Computed values

strontium silver germanide (SrAg₄Ge₃) in P4/mmm, No. 123, cell parameters taken from SrZn₄Ge₃ by HSE06 hybrid DFT → calculated Eg 0.00 eV
CsRbK4I6 in C2/m by DFT (PBEsol) → orientationally averaged effective hole mass (harmonic average) 1.034 m_0
AlInCu₂S₂Se₂ in P1, No. 1, pressure: 1.5 GPa by PET-OMAD-S+D3(BJ) (machine-learned potential) → volume 19.9 A^3/atom
zirconium indium nitride (Zr₂InN) in P6₃/mmc, No. 194, -1% strain applied along the [0001] axis by HISS → DOS within ~0.2 eV of EF 0.332 states/eV per atom, strain energy 0.962 meV atom⁻¹, axial stress under uniaxial loading (tensile positive) -2.122 GPa
SnGe2SiO8 in Cmmm, +1.6% uniaxial strain along [010], other dimensions held by HSE06@PBE → calculated Eg 3.62 eV
Zr-Co compound ZrCo₅ in F4̄3m, No. 216, -3.6% strain applied along the [111] axis by DFT (PBEsol) → strain energy 12.70 meV atom⁻¹, axial stress under uniaxial loading (tensile positive) -9.434 GPa
GeSiC in Ima2, No. 46 by DFT-LDA → calculated Eg 0.00 eV
Zn₆La₂SiGe in Amm2, No. 38 by DFT (PBEsol) → E_form -0.49 eV per atom
8H-SiC, under biaxial strain of -0.8% in the (112̄0) plane by DD-PBE0 → calculated Eg 2.59 eV [measured: unstrained SiC (8H, P63mc): band gap = 2.86 eV (indirect, exciton gap)]
Sc-Mo-Al-In compound ScMo₂AlIn₃ in Cmmm, No. 65, Cmmm atomic arrangement with 25% mixed pairs by PET-OMat-S (machine-learned potential) → volume 19.5 A^3/atom
barium nickel oxide (Ba₆Ni₅O₁₅) in R32, No. 155 by HSEsol → calculated Eg 2.40 eV
Pb₄SO₃ in P4̄3m, No. 215 by DFT-LDA → volume 23.3 A^3/atom
TiZrSe₂S₂ in P2/m, No. 10, under biaxial strain of +0.75% in the (100) plane by r2SCAN+D3(BJ) → volume 22.6 A^3/atom
Mo-Ru-Co compound Mo₂RuCo₃ in R3̄m, No. 166 by WC → net magnetic moment μ 0.51 μ_B/atom
Ni3Au2Zn3 in P-4m2, -0.75% uniaxial strain along [001] by LDA+SOC → DOS within ~0.2 eV of EF 0.417 states/eV per atom
FePtCu in Imm2, spins 120° spiral by AM05 → calculated Eg 0.00 eV